DFT results

Calculations on CsGeIn (space group #129) with r²SCAN yield a CIE 1976 lightness of 77, a CIELAB red-green coordinate a* of 1, a b* coordinate in CIELAB colour space of 4 and a CIE 1976 a,b chroma of 4. With r²SCAN, we obtain for Ni3Pd2V (space group #65) a CIE 1976 lightness of 88, a CIELAB red-green coordinate a* of 0.00, a b* coordinate in CIELAB colour space of 1 and a CIE 1976 a,b chroma of 1. With r²SCAN, we obtain for CuIrScY (space group #216) a CIE 1976 lightness of 72, a CIELAB red-green coordinate a* of -3, a b* coordinate in CIELAB colour space of 9 and a CIE 1976 a,b chroma of 9. Calculations on Pd2Pt6Ga (space group P42/mnm) with r²SCAN yield a CIE 1976 lightness of 86, a CIELAB red-green coordinate a* of 1, a b* coordinate in CIELAB colour space of 4 and a CIE 1976 a,b chroma of 4. Calculations on Ga3Ge2PdSr3 (space group #189) with r²SCAN yield a CIE 1976 lightness of 80, a CIELAB red-green coordinate a* of -2, a b* coordinate in CIELAB colour space of 8 and a CIE 1976 a,b chroma of 8. With r²SCAN, we obtain for La2PtIn8 (space group P4/mmm) a CIE 1976 lightness of 86, a CIELAB red-green coordinate a* of -3, a b* coordinate in CIELAB colour space of 5 and a CIE 1976 a,b chroma of 6. Calculations on Pd2Ag3Au (space group P-3m1) with r²SCAN yield a CIE 1976 lightness of 85, a CIELAB red-green coordinate a* of -1, a b* coordinate in CIELAB colour space of 9 and a CIE 1976 a,b chroma of 9. Calculations on ZrFePd6 (space group P4/mmm) with r²SCAN yield a CIE 1976 lightness of 83, a CIELAB red-green coordinate a* of -3, a b* coordinate in CIELAB colour space of -2 and a CIE 1976 a,b chroma of 4.